Computed values

Calculations on TiBr4 on the Si-terminated (111) facet of TiSi2 (C54 structure) after preadsorption of 3.7 N(CH3)2 per nm² (1.36 nm² cell) with r2SCAN+rVV10//rev-vdW-DF2 (remark: a rough estimate, and no saddle; the path's top lies elsewhere) yield an E_barrier for adlayer penetration, from the gas phase of 0.24 eV.

With r2SCAN+rVV10, we obtain for an O atom (in C6O6W; bonded to C, and to 2 Hf of the surface) of reacted W(CO)6 (turned into C6H2NO6W (with NH2 from the slab, on Hf)) on amine-functionalized monoclinic HfO2(001) bearing 3.8 bridging NH2 and 3.8 bridging OH groups per square nanometer (coverage 0.95 per nm²) (remark: the surface is metastable, as it has a lower form; other products may be lower) an interatomic distance between bonded O and C atoms of 1.31 Å, a length of the shortest bond from oxygen to surface hafnium of 2.24 Å, a longest adsorbate–surface O–Hf bond of 2.27 Å and a height z (z = 0 at the top heavy atom of the adsorbate-free surface) of -0.1 Å.

With r2SCAN + one-dimensional multiphonon theory with HSE06 coupling, we obtain for vanadium (V, which isn't a vacancy) on Si's site next to a vacancy of C in 4H-SiC in P63mc (on the hexagonal site of C and the quasi-cubic site of Si, net spin 0 μB at charge -1 and 1 μB at charge -2, in a metastable form at charge -1) (remark: may be a broken-symmetry spin state; from an extrapolated curve; other routes probably dominate; such values missed their lab check badly, and real capture can be far faster) a direct multiphonon hole capture cross-section at room temperature, charge state -2 of 7.8e-24 cm².

With ωB97M-V//ωB97X-D3(BJ), we obtain for the reaction of SiHCl2F with HF to form SiCl2F2 and H2 in the gas phase a ΔH_rxn at 298 K of -132.4 kJ/mol, a reaction Gibbs energy Δ_rG at 100 °C and 1 bar of -120.7 kJ/mol, a reaction Gibbs energy Δ_rG at 200 °C and 1 bar of -117.9 kJ/mol, a reaction Gibbs energy Δ_rG at 300 °C and 1 bar of -115.2 kJ/mol and a reaction Gibbs energy Δ_rG at 400 °C and 1 bar of -112.7 kJ/mol.

Calculations on the gas-phase dissociative ionization e⁻ + TeH(hmds) → TeH⁺ + hmds + 2 e⁻ (hmds: bis(trimethylsilyl)amido) with B2GP-PLYP-D3(BJ)//ωB97X-D3(BJ) (remark: not checked against measurements) yield a thermodynamic energy threshold E_thr at 0 K of 11.39 eV.

Calculations on Pd on Zr's site in monoclinic ZrO2 in P21/c (net spin 1 μB at charge +1 and 0 μB at charge 0) with HSE (remark: the same atoms are lower as another defect; the host itself traps this carrier about as well) yield a (+/0) donor level above the valence band of 0.65 eV and a (+/0) donor level below the conduction band of 4.64 eV.

With r²SCAN, we obtain for the Pb_Mg defect in rutile MgF2 in P42/mnm a shortest Pb–F separation, defect charge +2 of 2.05 Å, a Pb dopant offset from the lattice site at q = +2 of 0.01 Å, a shortest Pb–F separation, defect charge 0 of 2.29 Å, a Pb dopant offset from the lattice site at q = 0 of 0.23 Å, a shortest Pb–F separation, defect charge -1 of 2.32 Å and a Pb dopant offset from the lattice site at q = -1 of 0.09 Å.

With ωB97M-V/C-PCM//B3LYP-D4, we obtain for the aqueous cleavage of the Si-O bond of Si(OSiH3)(OH)2-OSiH3 (a cluster model of SiO2) by water (2 further explicit waters, in pure water, an alternative to the lowest path found, associative path) (remark: this method missed its lab check) an overall free-energy barrier ΔG‡ (25 °C, largest climb from the reactants or any earlier minimum) of 102.2 kJ/mol.

Calculations on the SiH3SiH2–H bond-breaking step Si2H6* → SiH3SiH2* + H* on Si-terminated NiSi2(111) with 1.7 PF3 nm⁻² preadsorbed (1.15 nm² cell) with harmonic transition-state theory on RPBE//rev-vdW-DF2 yield a log10(reaction probability per collision from the gas) at 300 °C, site blocking by the layer ignored of -10.5.

Calculations on CHCCHCHCCH on Rh(100) with detailed balance with unit sticking on rev-vdW-DF2 (remark: this method missed its lab check on binding energies) yield a log10 of the rate constant for desorption in s⁻¹ at 200 °C of -50.0, a log10 of the rate constant for desorption in s⁻¹ at 300 °C of -37.6 and a log10 of the rate constant for desorption in s⁻¹ at 400 °C of -29.0.

With r2SCAN+rVV10, we obtain for a C atom (in C2H5Zn; bonded to 2 H, C and Zn) of the adsorbed product of the step O-H* + ZnEt2 → O-ZnEt* + C2H6 on OH/H-terminated GaAs(110) (one OH on each top-layer Ga, one H on each top-layer As) (coverage 0.74 per nm²) (remark: the surface is metastable, as it has a lower form; the product may have lower forms) an interatomic distance between bonded C and H atoms of 1.09 Å, a bond distance R(C–C) of 1.53 Å, an interatomic distance between bonded C and Zn atoms of 1.94 Å and a height z (z = 0 at the top heavy atom of the adsorbate-free surface) of 2.4 Å.

Calculations on the ligand-exchange pathway from RuOF4 + TiCl4 to RuOClF3 + TiCl3F in the gas phase with transition-state theory with Eckart tunneling on ωB97M-V//ωB97X-D3(BJ) (remark: not checked against measurements) yield a base-10 logarithm of the high-pressure-limit probability of reaction per collision at 100 °C of -6.7, a base-10 logarithm of the high-pressure-limit probability of reaction per collision at 200 °C of -6.3, a base-10 logarithm of the high-pressure-limit probability of reaction per collision at 300 °C of -6.1 and a base-10 logarithm of the high-pressure-limit probability of reaction per collision at 400 °C of -5.9.

Calculations on an O atom (bonded to 4 In at 2.12 to 2.21 Å) in amorphous InGaZnO_x (In/Ga/Zn molar ratio 10/1/1) (defect-free, quenched sample 6) with HSE06 on r2SCAN geometries (remark: such values missed their lab check; a learned potential made the glass) yield a ¹⁷O quadrupolar coupling constant C_Q of 2.15 MHz.

With DD-PBE0 on HSE06 geometries, we obtain for the Zn_Mg defect in periclase (MgO) (charge +1, spin 1/2, about D2h symmetry) a net unpaired spin on all magnesium atoms combined of -0.02 electrons, a net unpaired spin on all oxygen atoms combined of 0.92 electrons and a net unpaired spin on all zinc atoms combined of 0.11 electrons.

Calculations on an isolated O adatom on clean β-Mo2N(001) with transition-state theory on rev-vdW-DF2 (remark: the same calculation in r2SCAN+rVV10 missed its lab check on barriers) yield a Γ_hop per path in the second easiest direction at 25 °C of 13000 s⁻¹, a Γ_hop per path in the second easiest direction at 100 °C of 760000 s⁻¹, a Γ_hop per path in the second easiest direction at 250 °C of 8.2e+07 s⁻¹ and a Γ_hop per path in the second easiest direction at 400 °C of 1.1e+09 s⁻¹.

With PBEsol on HSE06 geometries, we obtain for Ir on Al's site in α-Al2O3 in R-3c (charge +2, spin 1, about C1 symmetry, nucleus: O with 3 Al at 1.88 to 2.04 Å and 1 Ir at 1.95 Å, 1.95 Å from the atom with the most spin) a ¹⁷O Fermi contact term of -2.48 MHz, an anisotropic ¹⁷O hyperfine coupling constant b (A∥ = a + 2b) of -7.87 MHz and a ∫(ρ↑ − ρ↓) dV over the atom's Voronoi cell of 0.097 electrons.

With HSE, we obtain for the Ge_Si–K_i pair in alpha-quartz SiO2 (charge 0, spin 1/2, about C1 symmetry, nucleus: O with 1 Si at 1.60 Å, 1 Ge at 1.83 Å and 1 K at 2.88 Å, 1.83 Å from the atom with the most spin) (remark: this charge is never the stable one) a PAW-sphere p spin population of the atom of 0.016 electrons.

With HSE, we obtain for B on Al's site in wurtzite AlN in P63mc (with the pure elements as reservoirs) (remark: not checked against measurements) an energy of formation for net charge +1 with the electron chemical potential at the VBM of 1.91 eV.

With LAK on r2SCAN geometries, we obtain for a Zn atom (bonded to 4 O; 3.34 Å from the defect) at an O vacancy holding two H (charge 0; as two H on metals; the missing O was bonded to 1 Ga and 3 Zn; nearest metals Ga at 1.8 Å, Zn at 2.0 Å, Zn at 2.7 Å, Zn at 2.8 Å and Zn at 3.1 Å) in amorphous Ga-Zn mixed oxide with a molar Ga-to-Zn ratio of 1:5 (remark: such values missed their lab check; a learned potential made the glass) a C_Q (e²qQ/h) of ⁶⁷Zn of 14.4 MHz.

Calculations on [MoO(C6H5O7)(H2O)2]⁰(aq) (octahedral, doublet, ligand bound by 1 alcohol O and 2 carboxyl O, protonated at carboxyl O; ligand, in any protonation state: citrate) with B3LYP-D4/C-PCM with 12 explicit outer waters yield an average molybdenum–alcohol O bond length of 1.938 Å, an average distance from molybdenum to the coordinated carboxyl oxygen of 2.152 Å, a mean Mo=O distance of 1.679 Å, an average Mo–OH₂ bond length of 2.085 Å, a count of donated hydrogen bonds to outer-sphere water of 5 and a number of hydrogen bonds accepted from outer-sphere water molecules of 6.

With r2SCAN+rVV10//rev-vdW-DF2, we obtain for the reaction Zr(CH3)2(Cp)* → Zr(CH3)(Cp)* + CH3* on Si-terminated ZrSi2(021) (axes c < a < b) (remark: the same calculation in rev-vdW-DF2 missed its lab check) an activation energy from the adsorbed reactant of 0.22 eV.

With transition-state theory on HSE06-D3(BJ) on r2SCAN+rVV10 geometries, we obtain for one Cl atom on free-standing pristine monolayer 1H-MoS2 (remark: not checked against measurements; bonds of the sheet break open; new bonds form within the sheet; the atom probably desorbs more easily than it passes; rough, by a factor of ten or more; no tunnelling) a log10 of the jump frequency in s⁻¹ from the landing site over the through-membrane barrier at 25 °C of -117.0 and a log10 of the jump frequency in s⁻¹ from the landing site over the through-membrane barrier at 400 °C of -45.6.

Calculations on the Be_Ga–P_N pair in hexagonal GaN (charge -1, atom: P with 1 Be at 2.08 Å and 3 Ga at 2.20 to 2.21 Å, part of the defect) with r²SCAN yield a ground-state partial charge on phosphorus from Bader analysis of -1.21 e.

With ωB97M-V/SMD//B3LYP-D4, we obtain for NH3-assisted hydrolysis of the Si–N bond in the silicon oxynitride cluster model Si(OSiH3)2(NH2)-NHSiH3 in aqueous solution (3 further explicit waters, etchant at 1 mol/L, an alternative to the lowest path found, associative path) (remark: this method missed its lab check; ωB97M-V's Si-N barriers are far below those from measured etch rates) an overall free-energy barrier ΔG‡ (25 °C, largest climb from the reactants or any earlier minimum) of 52.9 kJ/mol.